Relaxed structures from a DFT study of an ordered monolayer of the carboxylic acid C11H5F17O2 (R-COOH → RCOO* + ½ H2, R = 1H,1H,2H,2H-perfluorodecyl) on bare CoSi2(111), ending in a Si-Co-Si trilayer

They can include metastable forms, forms that only their symmetry keeps from distorting, and reference structures, such as a clean host or a free molecule. Many lattices were held, and may come from another functional. Learned potentials proposed many of the starting structures, and made any amorphous part.

A slab (22 C, 15 Co, 34 F, 8 H, 4 O and 30 Si atoms), relaxed in rev-vdW-DF2 with the first 15 atoms held:
113
Lattice="-9.3821 3.2501 0 0 -6.5001 0 0 0 42" pbc="T T F"
Si -5.629 -3.25 1
Si -1.876 -3.25 1
Si -7.506 0 1
Si -3.753 0 1
Si 0 0 1
Co -3.753 -4.333 1.766
Co 0 -4.333 1.766
Co -5.629 -1.083 1.766
Co -1.877 -1.083 1.766
Co -7.506 2.167 1.766
Si -1.877 -5.417 2.532
Si -7.506 -2.167 2.532
Si -3.753 -2.167 2.532
Si 0 -2.167 2.532
Si -5.629 1.083 2.532
Si -9.32 -1.135 4.043
Si -7.546 2.142 4.035
Si -3.734 -4.272 4.06
Si -5.639 -1.101 4.058
Si -1.872 -1.124 4.051
Co -1.82 -5.415 4.833
Co -0.031 -2.218 4.848
Co -5.655 1.125 4.855
Co -7.45 -2.225 4.966
Co -3.779 -2.142 5.051
Si -3.74 0.095 5.367
Si -7.512 -0.006 5.58
Si -1.878 -3.297 5.696
Si -9.37 3.183 5.654
Si -5.615 -3.307 5.809
Si -1.809 -5.562 7.146
Si -0.012 -2.347 7.15
Si -5.645 1.007 7.19
Si -7.448 -2.416 7.311
Si -3.758 -2.476 7.362
Co -3.763 -0.253 7.535
Co -7.487 -0.196 7.839
Co -1.866 -3.434 8.024
Co -9.368 3.061 7.962
Co -5.545 -3.512 8.365
Si -5.583 -1.177 8.523
Si -1.909 -1.196 8.591
Si -3.612 -4.785 8.68
Si -9.364 -1.244 8.684
Si -7.623 1.878 8.686
O -5.595 -1.112 10.327
O -2.248 -0.797 10.341
O -3.359 -5.292 10.435
O -5.715 -3.362 10.362
C -5.813 -2.249 10.942
C -2.831 0.161 10.962
H -7.376 -1.965 12.307
C -6.29 -2.178 12.366
H -2.557 -2.099 12.462
C -2.871 0.062 12.46
H -6.391 2.158 12.516
H -1.104 -1.159 12.85
H -3.93 0.122 12.768
H -2.392 -5.531 12.867
H -5.835 -1.317 12.877
C -2.194 -1.205 12.995
C -6.025 -3.486 13.106
H -4.943 -3.62 13.248
F -8.075 -3.561 14.313
F -2.426 -3.738 14.549
C -6.698 -3.529 14.462
C -2.495 -1.371 14.467
F -3.868 -1.47 14.639
F -6.872 0.616 14.737
F -0.517 -2.642 14.816
C -1.849 -2.628 15.126
F -4.909 1.566 15.134
F -6.41 -2.403 15.201
F -2.071 -0.269 15.176
C -6.263 1.717 15.29
F -0.661 -4.685 16.698
C -1.999 -2.703 16.69
C -6.564 1.769 16.825
F -2.861 -4.892 16.971
F -3.254 -2.301 17.038
F -7.851 2.181 17.007
F -5.234 -0.206 17.054
F -1.097 -1.835 17.23
F -7.44 -0.404 17.214
C -1.768 -4.14 17.285
F -5.726 -3.812 17.388
C -6.369 0.377 17.537
C -1.589 -4.167 18.845
F -0.311 -6.17 18.968
F -2.518 0.126 19.077
C -6.253 0.46 19.101
F -0.463 -3.471 19.174
F -2.674 -3.545 19.395
F -5 -1.55 19.356
F -5.139 1.179 19.423
C -1.454 -5.609 19.46
F -7.212 -1.71 19.471
F -7.353 1.121 19.568
C -6.136 -0.941 19.809
C -1.389 -5.637 21.026
F -0.085 -1.154 21.225
F -2.269 -1.356 21.337
F -0.335 -4.88 21.448
C -6.067 -0.882 21.372
F -2.542 -5.111 21.532
F -4.781 -2.898 21.689
C -1.221 -0.563 21.65
F -6.967 -3.078 21.797
F -7.21 -0.308 21.849
F -4.999 -0.122 21.751
C -5.916 -2.276 22.073
F -1.165 -0.432 22.995
F -5.867 -2.072 23.41

A slab (22 C, 15 Co, 34 F, 8 H, 4 O and 30 Si atoms), relaxed in rev-vdW-DF2 with the first 15 atoms held:
113
Lattice="-9.3821 3.2501 0 0 -6.5001 0 0 0 42" pbc="T T F"
Si -5.629 -3.25 1
Si -1.876 -3.25 1
Si -7.506 0 1
Si -3.753 0 1
Si 0 0 1
Co -3.753 -4.333 1.766
Co 0 -4.333 1.766
Co -5.629 -1.083 1.766
Co -1.877 -1.083 1.766
Co -7.506 2.167 1.766
Si -1.877 -5.417 2.532
Si -7.506 -2.167 2.532
Si -3.753 -2.167 2.532
Si 0 -2.167 2.532
Si -5.629 1.083 2.532
Si -0.026 -4.346 4.048
Si -1.862 -1.085 4.039
Si -7.482 2.136 4.046
Si -3.727 -4.331 4.062
Si -5.628 -1.093 4.057
Co -9.374 1.091 4.843
Co -1.893 -5.446 4.921
Co -7.525 -2.183 4.853
Co -3.739 -2.138 4.91
Co -5.582 1.061 4.919
Si -5.635 -3.239 5.553
Si -7.503 -0.014 5.608
Si -1.859 -3.251 5.654
Si -0.005 -0.006 5.715
Si -3.739 0.002 5.813
Si -9.357 1.082 7.128
Si -1.864 -5.46 7.245
Si -7.522 -2.191 7.168
Si -3.714 -2.127 7.247
Si -5.581 1.019 7.263
Co -5.6 -3.274 7.814
Co -1.855 -3.272 7.932
Co -7.508 -0.011 7.873
Co -9.356 -3.256 8.067
Co -3.739 -0.036 8.237
Si -7.482 2.132 8.644
Si -3.746 -4.26 8.663
Si -5.739 -1.168 8.697
Si -1.718 -1.207 8.71
Si -9.361 -1.057 8.677
O -3.494 -0.12 10.215
O -3.598 -4.385 10.447
O -6.053 -1.368 10.384
C -3.412 0.92 10.933
C -6.581 -0.445 11.226
O -6.249 0.734 11.226
H -8.409 -1.476 11.501
C -7.615 -1.053 12.145
H -4.021 -1.132 12.31
H -1.871 0.609 12.294
H -6.454 -2.89 12.351
C -2.965 0.775 12.358
H -8.045 -0.259 12.772
H -3.117 -4.784 12.898
C -6.976 -2.161 12.992
F -8.79 2.797 13.01
C -3.648 -0.414 13.057
F -1.812 -1.922 13.201
H -6.247 -1.719 13.684
H -4.498 -0.05 13.653
C -7.989 -2.922 13.821
C -2.698 -1.181 13.961
F -4.163 -3.02 14.09
F -6.441 1.824 14.182
F -8.823 -2.056 14.498
F -1.956 -0.321 14.738
C -7.279 -3.834 14.874
C -3.463 -2.158 14.907
F -8.897 0.946 15.044
F -1.805 -3.831 15.193
F -4.354 -1.399 15.615
F -6.528 -3.003 15.663
C -8.167 1.8 15.822
C -2.632 -3.02 15.916
F -4.195 -4.803 16.089
F -6.541 0.093 16.182
F -9.001 2.636 16.498
F -1.894 -2.171 16.685
C -3.495 -3.925 16.873
C -7.356 0.946 16.872
F -8.982 -0.761 17.105
F -1.822 -5.574 17.254
F -4.36 -3.124 17.555
F -6.6 1.793 17.627
C -2.676 -4.756 17.928
C -8.231 0.095 17.855
F -4.271 -0.015 18.129
F -6.586 -1.6 18.235
F -9.043 0.945 18.545
F -1.972 -3.878 18.702
C -7.422 -0.756 18.905
C -3.545 0.857 18.89
F -9.05 -2.48 19.098
F -1.888 -0.829 19.26
F -4.388 -4.83 19.589
F -6.688 0.092 19.684
C -8.312 -1.619 19.857
C -2.728 0.013 19.928
F -4.305 -1.783 20.2
F -6.732 -3.383 20.294
F -9.138 -0.792 20.56
F -2.003 -5.645 20.719
C -7.552 -2.5 20.902
C -3.577 -0.878 20.891
F -8.475 -3.192 21.611
F -2.725 -1.547 21.702
F -4.399 -0.128 21.653
F -6.835 -1.74 21.756

A slab (22 C, 15 Co, 34 F, 8 H, 4 O and 30 Si atoms), relaxed in rev-vdW-DF2 with the first 15 atoms held:
113
Lattice="-9.3821 3.2501 0 0 -6.5001 0 0 0 42" pbc="T T F"
Si -5.629 -3.25 1
Si -1.876 -3.25 1
Si -7.506 0 1
Si -3.753 0 1
Si 0 0 1
Co -3.753 -4.333 1.766
Co 0 -4.333 1.766
Co -5.629 -1.083 1.766
Co -1.877 -1.083 1.766
Co -7.506 2.167 1.766
Si -1.877 -5.417 2.532
Si -7.506 -2.167 2.532
Si -3.753 -2.167 2.532
Si 0 -2.167 2.532
Si -5.629 1.083 2.532
Si -3.754 -4.352 4.034
Si -1.861 -1.127 4.028
Si -0.061 -4.303 4.061
Si -5.59 -1.022 4.053
Si -7.494 2.117 4.065
Co -7.517 -2.129 4.765
Co -1.97 -5.473 4.911
Co -3.7 -2.167 4.868
Co -9.372 1.086 5.021
Co -5.593 1.093 5.078
Si -0.007 -6.44 5.404
Si -5.641 -3.161 5.377
Si -1.889 -3.324 5.685
Si -7.489 -0.069 5.694
Si -3.771 -0.121 5.806
Si -7.541 -2.418 7.059
Si -3.745 -2.394 7.185
Si -1.966 -5.722 7.259
Si -0.001 -2.6 7.306
Si -5.613 0.642 7.38
Co -5.627 -3.653 7.518
Co -0.016 -0.368 7.592
Co -1.926 -3.578 7.999
Co -7.499 -0.36 8.033
Co -3.836 -0.406 8.378
Si -7.503 1.943 8.478
Si -0.01 -4.75 8.636
Si -3.82 -4.546 8.634
Si -5.762 -1.693 8.646
Si -1.764 -1.396 8.59
O -7.403 2.443 10.232
O -6.071 -2.191 10.385
O -1.661 -1.26 10.371
O -3.763 -0.452 10.392
C -6.772 -3.145 10.884
C -2.747 -0.884 10.996
C -6.93 -3.17 12.376
H -2.622 -3.21 12.359
H -6.985 1.144 12.41
C -2.745 -1.022 12.489
H -8.001 -2.978 12.58
H -6.347 -2.353 12.819
H -1.091 -2.419 12.801
H -3.773 -0.872 12.846
C -2.181 -2.382 12.941
H -2.126 -0.212 12.91
H -5.431 1.851 12.93
C -6.524 1.974 12.971
C -2.516 -2.595 14.403
C -6.981 1.882 14.414
F -2.517 -4.964 14.501
F -3.893 -2.687 14.546
F -8.365 1.841 14.459
F -7.044 -0.48 14.638
F -0.568 -3.931 14.706
F -5.088 0.533 14.89
C -1.893 -3.87 15.05
F -6.592 -3.502 15.122
F -2.1 -1.513 15.149
C -6.429 0.63 15.163
F -0.692 -5.928 16.615
C -2.001 -3.927 16.618
C -6.607 0.653 16.722
F -5.278 -1.329 16.848
F -3.242 -3.499 16.988
F -2.886 0.399 16.951
F -7.867 1.083 17.013
F -1.073 -3.068 17.126
F -7.476 -1.52 17.116
C -1.775 -5.36 17.226
F -5.713 1.55 17.229
C -6.386 -0.75 17.399
C -1.546 -5.369 18.781
F -0.252 -0.863 18.897
C -6.199 -0.688 18.958
F -0.411 -4.667 19.065
F -2.454 -1.078 19.071
F -4.936 -2.697 19.154
F -5.071 0.028 19.236
F -7.142 -2.863 19.341
F -2.613 -4.74 19.357
C -1.385 -0.301 19.413
F -7.277 -0.033 19.481
C -6.057 -2.094 19.65
C -1.272 -0.307 20.977
C -5.937 -2.041 21.212
F -9.308 0.951 21.168
F -2.102 -2.539 21.342
F -0.216 -6.03 21.357
F -4.617 -4.041 21.485
F -2.416 0.209 21.511
C -1.061 -1.722 21.615
F -4.865 -1.27 21.558
F -7.069 -1.482 21.729
F -6.797 2.252 21.658
C -5.747 -3.434 21.904
F -0.972 -1.57 22.955
F -5.662 -3.232 23.238

A slab (11 C, 9 Co, 17 F, 4 H, 2 O and 18 Si atoms), relaxed in rev-vdW-DF2 with the first 9 atoms held:
61
Lattice="-5.6293 3.2501 0 0 -6.5001 0 0 0 42" pbc="T T F"
Si -1.876 -3.25 1
Si -3.753 0 1
Si 0 0 1
Co 0 -4.333 1.766
Co -1.877 -1.083 1.766
Co -3.753 2.167 1.766
Si -3.753 -2.167 2.532
Si 0 -2.167 2.532
Si -1.877 1.083 2.532
Si -0.021 -4.319 4.049
Si -1.92 -1.101 4.044
Si -3.754 2.151 4.045
Co -3.798 -2.185 4.89
Co -0.017 -2.137 4.89
Co -1.866 1.061 4.886
Si -1.884 -3.253 5.664
Si -3.766 -0.003 5.671
Si -0.014 0.005 5.765
Si -3.83 -2.186 7.198
Si -0.023 -2.114 7.204
Si -1.858 1.065 7.192
Co -1.885 -3.246 7.958
Co -3.79 0.015 7.971
Co -0.031 0.015 8.225
Si -3.665 -4.376 8.649
Si -2.022 -1.146 8.637
Si -0.015 -4.225 8.736
O -0.149 -0.177 10.235
O -0.055 -4.444 10.536
C -0.152 -5.659 10.986
F -3.123 -2.644 11.752
C -0.313 -5.852 12.468
H -0.429 -0.425 12.649
H -1.246 -5.347 12.768
C -3.512 -2.8 13.064
H -4.61 -0.977 13.069
F -1.137 -2.675 13.236
F -3.689 -4.165 13.264
C -4.793 -2.035 13.312
C -2.278 -2.372 13.928
F -2.334 -1.007 14.11
H -5.048 -2.104 14.38
F -1.829 -4.345 15.186
C -2.144 -3.025 15.339
F -0.018 -1.869 15.456
F -3.345 -2.946 15.991
C -1.053 -2.306 16.239
F -1.651 -1.225 16.813
F -5.464 -1.042 16.773
C -0.434 -3.211 17.357
F -3.823 0.837 17.48
F -1.452 -3.642 18.161
C -4.961 0.745 18.232
F -5.359 2.004 18.57
F -4.537 -1.372 19.282
F -2.225 0.01 19.516
C -4.631 -0.034 19.551
C -3.295 0.4 20.242
F -0.014 -3.082 20.44
F -3.257 1.743 20.397
F -3.227 -0.185 21.456
